Computed values

CaTh2As3 (010) surface (Immm, orthorhombic) / r2SCAN+rVV10 / surface energy 0.90 J/m²